Sc$_2$SO$_6$ in P2$_1$2$_1$2$_1$; r²SCAN; highest principal lattice thermal conductivity (LTC) at 300 K from an r2SCAN phonon BTE calculation 5.51 W/mK
huntite-type YGa3(BO3)4 in R32; r²SCAN; highest principal lattice thermal conductivity (LTC) at 300 K from an r2SCAN phonon BTE calculation 5.30 W/mK
X2-Y2SiO5 in C2/c; r²SCAN; highest principal lattice thermal conductivity (LTC) at 300 K from an r2SCAN phonon BTE calculation 3.95 W/mK; relative increase in r²SCAN κ$_{lat}$ at T = 300 K on removing phonon-isotope scattering 0.12 %
Cu2InBS4 in I-42m, temperature: 300; r²SCAN; highest principal lattice thermal conductivity (LTC) at 300 K from an r2SCAN phonon BTE calculation 6.82 W/mK; Tr(κ$_L$)/3 of the isotopically pure material at 300 K (BTE, r2SCAN functional) 6.22 W/mK; τ$_{4ph}$⁻¹/τ$_{tot}$⁻¹ for heat-carrying modes (r2SCAN-BTE, T = 300 K) 12.0 %; MFP below which phonons contribute 50% of κ$_{lat}$ at 300 K (r²SCAN, BTE) 121.0 nm; lattice contribution to the thermal conductivity along a at 300 K (Boltzmann transport, r2SCAN functional) 6.82 W/mK; κ$_{lat}$,b (300 K, BTE, r2SCAN) 6.82 W/mK
MgCd$_2$Te$_3$ in Cc; r²SCAN+rVV10; highest principal lattice thermal conductivity (LTC) at 300 K from an r2SCAN phonon BTE calculation 3.70 W/mK
CuInSeS in I2$_1$2$_1$2$_1$; r²SCAN+rVV10; highest principal lattice thermal conductivity (LTC) at 300 K from an r2SCAN phonon BTE calculation 7.03 W/mK
CdSb$_2$O$_6$ in P$\bar{3}$1m; r²SCAN; highest principal lattice thermal conductivity (LTC) at 300 K from an r2SCAN phonon BTE calculation 11.67 W/mK
Bi$_2$TeSe$_2$ in R3m; r²SCAN+rVV10; highest principal lattice thermal conductivity (LTC) at 300 K from an r2SCAN phonon BTE calculation 2.17 W/mK
In$_4$Sb$_2$S$_9$ in P$\bar{3}$c1; r²SCAN+rVV10; highest principal lattice thermal conductivity (LTC) at 300 K from an r2SCAN phonon BTE calculation 1.61 W/mK
monoclinic lanthanum monosilicate; r²SCAN; highest principal lattice thermal conductivity (LTC) at 300 K from an r2SCAN phonon BTE calculation 3.65 W/mK
GaAl$_2$N$_3$ in Cmc2$_1$, temperature: 300; r²SCAN; highest principal lattice thermal conductivity (LTC) at 300 K from an r2SCAN phonon BTE calculation 117.04 W/mK; Tr(κ$_L$)/3 of the isotopically pure material at 300 K (BTE, r2SCAN functional) 115.88 W/mK; τ$_{4ph}$⁻¹/τ$_{tot}$⁻¹ for heat-carrying modes (r2SCAN-BTE, T = 300 K) 1.7 %; MFP below which phonons contribute 50% of κ$_{lat}$ at 300 K (r²SCAN, BTE) 657.7 nm; lattice contribution to the thermal conductivity along a at 300 K (Boltzmann transport, r2SCAN functional) 110.31 W/mK; κ$_{lat}$,b (300 K, BTE, r2SCAN) 108.27 W/mK
ordered Sn$_{0.25}$Ge$_{0.5}$Si$_{0.25}$ in I$\bar{4}$2d; r²SCAN; highest principal lattice thermal conductivity (LTC) at 300 K from an r2SCAN phonon BTE calculation 30.49 W/mK
ordered In$_{0.5}$Ga$_{1.5}$O$_3$ in R3, temperature: 300; r²SCAN; highest principal lattice thermal conductivity (LTC) at 300 K from an r2SCAN phonon BTE calculation 9.64 W/mK; Tr(κ$_L$)/3 of the isotopically pure material at 300 K (BTE, r2SCAN functional) 9.28 W/mK; τ$_{4ph}$⁻¹/τ$_{tot}$⁻¹ for heat-carrying modes (r2SCAN-BTE, T = 300 K) 4.2 %; MFP below which phonons contribute 50% of κ$_{lat}$ at 300 K (r²SCAN, BTE) 60.3 nm; lattice contribution to the thermal conductivity along a at 300 K (Boltzmann transport, r2SCAN functional) 9.04 W/mK; κ$_{lat}$,b (300 K, BTE, r2SCAN) 9.04 W/mK
Mg$_2$InAsN$_4$ in Pmn2$_1$; r²SCAN; highest principal lattice thermal conductivity (LTC) at 300 K from an r2SCAN phonon BTE calculation 39.44 W/mK
ScAlCO in R$\bar{3}$m, temperature: 300, grain: 20; r²SCAN; highest principal lattice thermal conductivity (LTC) at 300 K from an r2SCAN phonon BTE calculation 17.52 W/mK; Tr(κ$_L$)/3 of the isotopically pure material at 300 K (BTE, r2SCAN functional) 17.39 W/mK; τ$_{4ph}$⁻¹/τ$_{tot}$⁻¹ for heat-carrying modes (r2SCAN-BTE, T = 300 K) 4.3 %; MFP below which phonons contribute 50% of κ$_{lat}$ at 300 K (r²SCAN, BTE) 65.2 nm; lattice contribution to the thermal conductivity along a at 300 K (Boltzmann transport, r2SCAN functional) 17.52 W/mK; κ$_{lat}$,b (300 K, BTE, r2SCAN) 17.52 W/mK
Mg$_2$Si$_2$AsP$_3$ in C2; r²SCAN; highest principal lattice thermal conductivity (LTC) at 300 K from an r2SCAN phonon BTE calculation 22.28 W/mK
ordered MgTe$_{0.75}$S$_{0.25}$ in R3m; r²SCAN+rVV10; highest principal lattice thermal conductivity (LTC) at 300 K from an r2SCAN phonon BTE calculation 7.58 W/mK
La$_3$In$_5$O$_{12}$ in Ia$\bar{3}$d; r²SCAN; highest principal lattice thermal conductivity (LTC) at 300 K from an r2SCAN phonon BTE calculation 4.19 W/mK
tetrarooseveltite (bismuth orthoarsenate); r²SCAN; highest principal lattice thermal conductivity (LTC) at 300 K from an r2SCAN phonon BTE calculation 2.91 W/mK
KY(SeO3)2 in Pnma; r²SCAN; highest principal lattice thermal conductivity (LTC) at 300 K from an r2SCAN phonon BTE calculation 1.65 W/mK
CuMg2InSe4 in I-42m, temperature: 300; r²SCAN+rVV10; highest principal lattice thermal conductivity (LTC) at 300 K from an r2SCAN phonon BTE calculation 7.01 W/mK; Tr(κ$_L$)/3 of the isotopically pure material at 300 K (BTE, r2SCAN functional) 6.70 W/mK; τ$_{4ph}$⁻¹/τ$_{tot}$⁻¹ for heat-carrying modes (r2SCAN-BTE, T = 300 K) 21.3 %; MFP below which phonons contribute 50% of κ$_{lat}$ at 300 K (r²SCAN, BTE) 93.4 nm; lattice contribution to the thermal conductivity along a at 300 K (Boltzmann transport, r2SCAN functional) 7.01 W/mK; κ$_{lat}$,b (300 K, BTE, r2SCAN) 7.01 W/mK
Ca3Ga2P4 in C2/c; r²SCAN+rVV10; highest principal lattice thermal conductivity (LTC) at 300 K from an r2SCAN phonon BTE calculation 2.82 W/mK
CaSc$_2$O$_4$ (calcium scandium oxide) in Pnma; r²SCAN; highest principal lattice thermal conductivity (LTC) at 300 K from an r2SCAN phonon BTE calculation 11.41 W/mK
MgHgZn$_2$Se$_4$ in I$\bar{4}$2m; r²SCAN; highest principal lattice thermal conductivity (LTC) at 300 K from an r2SCAN phonon BTE calculation 2.86 W/mK
ZrW$_2$O$_8$ (zirconium tungstate) in C2/c; r²SCAN; highest principal lattice thermal conductivity (LTC) at 300 K from an r2SCAN phonon BTE calculation 2.48 W/mK
ordered MgTe$_{0.5}$Se$_{0.5}$ in R3m; r²SCAN+rVV10; highest principal lattice thermal conductivity (LTC) at 300 K from an r2SCAN phonon BTE calculation 12.97 W/mK
RuSn in P2$_1$3; r²SCAN; highest principal lattice thermal conductivity (LTC) at 300 K from an r2SCAN phonon BTE calculation 5.02 W/mK
Mg$_2$Ge$_2$SbP$_3$ in C2; r²SCAN; highest principal lattice thermal conductivity (LTC) at 300 K from an r2SCAN phonon BTE calculation 12.62 W/mK
ordered MgTe$_{0.8}$S$_{0.2}$ in I$\bar{4}$, temperature: 300; r²SCAN+rVV10; highest principal lattice thermal conductivity (LTC) at 300 K from an r2SCAN phonon BTE calculation 8.06 W/mK; Tr(κ$_L$)/3 of the isotopically pure material at 300 K (BTE, r2SCAN functional) 7.99 W/mK; τ$_{4ph}$⁻¹/τ$_{tot}$⁻¹ for heat-carrying modes (r2SCAN-BTE, T = 300 K) 14.0 %; MFP below which phonons contribute 50% of κ$_{lat}$ at 300 K (r²SCAN, BTE) 165.9 nm; lattice contribution to the thermal conductivity along a at 300 K (Boltzmann transport, r2SCAN functional) 8.06 W/mK; κ$_{lat}$,b (300 K, BTE, r2SCAN) 8.06 W/mK
Rb2SiAs2 in Ibam; r²SCAN; highest principal lattice thermal conductivity (LTC) at 300 K from an r2SCAN phonon BTE calculation 2.47 W/mK
CdAlSbTe in Pmn21, temperature: 300; r²SCAN; highest principal lattice thermal conductivity (LTC) at 300 K from an r2SCAN phonon BTE calculation 6.92 W/mK; Tr(κ$_L$)/3 of the isotopically pure material at 300 K (BTE, r2SCAN functional) 5.63 W/mK; τ$_{4ph}$⁻¹/τ$_{tot}$⁻¹ for heat-carrying modes (r2SCAN-BTE, T = 300 K) 16.5 %; MFP below which phonons contribute 50% of κ$_{lat}$ at 300 K (r²SCAN, BTE) 155.8 nm; lattice contribution to the thermal conductivity along a at 300 K (Boltzmann transport, r2SCAN functional) 6.92 W/mK; κ$_{lat}$,b (300 K, BTE, r2SCAN) 4.32 W/mK
BaCdSbF in P4/nmm; r²SCAN+rVV10; highest principal lattice thermal conductivity (LTC) at 300 K from an r2SCAN phonon BTE calculation 2.87 W/mK